Computed values

Ta2O5 [Pbam], under uniaxial strain of +1% in the [100] direction; WC; calculated band gap: 3.02 eV [observed: unstrained Ta2O5 (phase not stated): band gap 4.0 eV (approximate)]
K2H4CoSe2O10 [P-1], on the lattice of K2H4CoS2O10; DFT-HSE06; calculated band gap: 3.91 eV
ZnSiN2 [R3m]; DFT-PBEsol; calculated band gap: 0.68 eV
C4O2Se4 [P2_1/c]; HSE06+D3; calculated band gap: 3.50 eV